According to RPBE//r2SCAN+rVV10, the etch step (*O)3Si(OH) + H2O(g) → (*O)2Si(OH)2 + *OH (H2O breaking the Si-O back bond) on SiO2(101) (α-cristobalite) with a surface hydroxyl density of 4.9 nm⁻² in the form of single silanols (1.63 nm² cell) (remark: r2SCAN+rVV10 missed its lab check on barriers) has an activation barrier (from the adsorbed state) of 1.83 eV, a transition-state energy (relative to the separated reactants) of 1.44 eV and a reverse barrier of 0.36 eV.

According to HSE06-D3(BJ)//r2SCAN+rVV10, the reaction Hacac → acac* + H* (by O-H scission, opening one of the surface's Si-N bonds; Hacac = acetylacetone (enol)) on NH2/NH-terminated amorphous Si3N4 (4.3 NH2/nm², 4.3 NH/nm²) (1.16 nm² cell) (remark: r2SCAN+rVV10 missed its lab check on barriers; its edge-sharing tetrahedra may be unusually reactive; one patch of a glass that a learned potential made; the slab has a lower form) has an activation barrier (from the adsorbed state) of 0.44 eV and a transition-state energy (relative to the separated reactants) of -0.32 eV.

At the RPBE//r2SCAN+rVV10 level, the reaction O-H* + InCl3 → O-InCl2* + HCl (first ligand exchange) on hydroxylated β-Ga2O3(010), with 5.8 terminal OH and 5.8 bridging OH per nm² (1.37 nm² cell) (remark: r2SCAN+rVV10 missed its lab check on barriers; no saddle was found) shows an activation barrier (from the adsorbed state) of 0.82 eV.

At the rev-vdW-DF2//r2SCAN+rVV10 level, the reaction SiCl4(g) + H* → SiCl3* + HCl(g) (exchange with a surface group; the two bonds swap partners) at a surface Si atom on H/Si(110) (1.25 nm² cell) (remark: not checked against measurements) shows an activation barrier (from the adsorbed state) of 2.59 eV, a transition-state energy (relative to the separated reactants) of 2.30 eV, a reverse barrier (from the adsorbed products) of 1.86 eV and an overall barrier (largest rise from any state to a later one, desorption included) of 2.59 eV.